Computed values

With r2SCAN+rVV10, we obtain for C10H8HgI2N2S2 [C2/c] a minimum H–C interatomic distance of 1.08 Å, a minimum N–C interatomic distance of 1.33 Å, a nearest-neighbour C–C distance of 1.38 Å, a minimum C–S interatomic distance of 1.77 Å, a minimum N–Hg interatomic distance of 2.45 Å and a minimum Hg–I interatomic distance of 2.69 Å.
With r2SCAN meta-GGA, we obtain for Ti2Co2PdAl5 [P4/mbm] a minimum Co–Al interatomic distance of 2.40 Å, a minimum Ti–Co interatomic distance of 2.52 Å and a minimum Pd–Al interatomic distance of 2.70 Å.